Calculated properties

compound; space group; case; theory; remark; result
gas-phase reaction TaCl5(AsH3) → TaCl5 + AsH3; -; -; a collision-limit estimate on CCSD(T)//PBE0-D3(BJ); not checked against measurements; upper-bound log10 k(p→∞) at 200 °C, with k in s⁻¹ 12.7
PbO⁻ + F dissociation channel of electron attachment to an isolated PbOF molecule; -; -; r2SCAN-D4//ωB97X-D3(BJ); not checked against measurements; thermochemical reaction threshold ΔE(0 K) 2.08 eV
Mg-doped m-Hf0.5Zr0.5O2 (P21/c), 9.38 cat% Mg, with 4.69% compensating O vacancies; -; cell and ions relaxed to zero stress, single Zr15Hf14Mg3O61 SQS cell; LDA; -; "one third of the trace of the static dielectric tensor at fixed strain 17.3; minimum principal value of the static relative permittivity tensor at fixed strain 15.2; middle eigenvalue of the static dielectric tensor at fixed strain 18.0; greatest principal value of the static relative permittivity tensor at zero strain change 18.7"
amorphous phase of InGaZnO4 (270 K/ps quench); -; "In atom (bonded to 4 O; to 5 O without the defect; 2.54 Å from the defect) at interstitial H (charge -1; as H on metal; nearest metals Ga at 1.6 Å, Ga at 2.3 Å, In at 2.5 Å, Ga at 3.0 Å and Ga at 3.2 Å)"; LAK on r2SCAN geometries; "such values missed their lab check, which had only other elements; a learned potential made the glass; usually not the lowest form at this charge"; ¹¹⁵In C_Q 200 MHz
β-Si3N4(0001) with surface densities of 6.0 nm⁻² for OH and 6.0 nm⁻² for NH; -; ordered monolayer of the silanetriol C11H26O4Si (O-H* + R-Si(OH)3 → O-Si(OH)2R* + H2O, R = 11-hydroxyundecyl), surface density 2 molecules per nm², 1 in each cell; rev-vdW-DF2; "this kind of calculation missed its lab check; such tilts were far too large; the silanes aren't cross-linked"; polar angle of the tail axis measured from the substrate normal 70 degrees
V + Co system (two neutral atoms in free space); -; spin-polarized (unrestricted), lowest state found; scalar-relativistic r2SCAN; -; "N↑ − N↓ at 1.3 Å separation 2; N↑ − N↓ at 1.4 Å separation 2; N↑ − N↓ at 1.5 Å separation 2; N↑ − N↓ at 1.6 Å separation 2"
nickel monoaluminide; Pm-3m; Ni diffusion via vacancies, diffusion of the material's own atoms; r2SCAN; -; "ground-state relaxation volume -2.9 Å^3; defect relaxation volume in the saddle-point configuration 3.3 Å^3"
thermal atomic layer deposition of Ir on Ir(111) from IrCl(CO)3 and H2O2, with IrCl(CO)3 dosed first; -; doses: 10 Pa for 2 s then 100 Pa for 10 s, with 5 s purges; a mean-field microkinetic model on optB88-vdW//rev-vdW-DF2 (worse than guessing on published processes); "this model missed its lab check; the model has no sink for the precursor's carbon, so any that stays limits growth; no growth of Ir, with solid IrO2 favoured; that may be false, as this functional puts deposition too far uphill"; net number of Ir atoms deposited per unit area per cycle at 100 °C 0.00 atoms/nm²